Computed values

[r2SCAN+D3(BJ)] Ag₂Au₂AsP₃O₈ (Pm, No. 6): energy relative to the composition-weighted average of AgAuP₂O₄ and AgAuAs₂O₄ in their Pm forms = 15.92 meV per atom
[DFT-r2SCAN] NbRuCo, (112̄0) thin film, about 8 Å thick, with Al for the outermost Co: work function φ = 4.29 eV
[DFT-r2SCAN] Pd₂MgAl (P4/mmm, No. 123): density of states within about 0.4 eV of the Fermi energy = 0.349 states/eV per atom
[DFT-HSE06] WNi₂, (110) thin film, about 11 Å thick ({111} on the underlying cubic axes), with Pd for the outermost Ni: work function φ = 5.30 eV
[TASK] InGaS₂ (P2₁/m, No. 11): calculated minimum vertical band gap = 2.066 eV
[DFT (LDA)] HfZrSSe₃ (P2/m, No. 10): calculated highest occupied to lowest unoccupied eigenvalue gap = 0.160 eV, calculated maximum gap around the Fermi energy = 0.223 eV
[BEEF-vdW] PtPd₄Cu₃ (Pmma, No. 51): density of states within about 0.4 eV of the Fermi energy = 0.899 states/eV per atom
[DFT (LDA)] PtGaGe (F4̄3m, No. 216), substitutional copper impurity at the platinum site (Cu_Pt), 1 in 8 (remark: doubtful: it includes the strain energy of another functional's geometry): substitutional energy = 1.41 eV
[DFT-HSE06] Fe₆CoPt₂Ni (P4mm, No. 99), (110) slab, 7.7 Å film: work function φ = 4.66 eV
[DFT-r2SCAN] Sn₃GeSi₂ (Cm, No. 8): minimum interatomic distance excluding H atoms = 2.409 Å
[rigid-ion Morse (force field)] Sc₄GeO₈ (C2/m, No. 12): Hill-averaged shear modulus G_H = 57.80 GPa, E_VRH = 151.4 GPa, Poisson's ratio (Voigt–Reuss–Hill average) = 0.310, polycrystalline longitudinal sound velocity = 7.484 km s⁻¹, v_t (polycrystal) = 3.927 km s⁻¹, θ_D from the mean sound velocity = 556.6 K
[DFT-PBEsol] Nb₄W₃, (0001) thin film, about 13 Å thick ({111} on the underlying cubic axes), with Cr for the outermost W: average nearest-neighbor distance = 2.620 Å, vertical distance between the top and bottom atoms = 11.11 Å, distance from a substituted site to the nearest host atom in the film = 2.330 Å